| Crystal | Symmetry | Method | Calculated Eg (direct) [eV] | Calculated band gap in the presence of spin-orbit coupling [eV] |
|---|---|---|---|---|
| YMg3N3 | P63/mmc | DFT-HSE06 | 3.29 | 3.04 |
| In2P3N7 | P-421m | DFT-HSE06 | 3.43 | 2.92 |